DFT results

With LDA, we obtain for tetragonal MnNi3Pd3Pt (No. 115) (remark: doubtful) a near-Fermi-level density of states (DOS, window half-width ≈ 0.2 eV) of 1.451 states/eV per atom, a spin polarisation of the electronic states near the Fermi level of -15.48 % and a max. atomic spin moment m_s of 3.115 μ_B.
Calculations on tetragonal AlHfMg2 (No. 123) with LDA (VWN) yield a near-Fermi-level density of states (DOS, window half-width ≈ 0.2 eV) of 0.439 states/eV per atom and a mean Fermi speed of 5.264 10⁵ m/s.
Calculations on hexagonal As2BaZr (No. 194) with r²SCAN yield a near-Fermi-level density of states (DOS, window half-width ≈ 0.2 eV) of 0.153 states/eV per atom.
Calculations on TiIr2 (Cmmm) with OFR2 yield a near-Fermi-level density of states (DOS, window half-width ≈ 0.2 eV) of 0.601 states/eV per atom.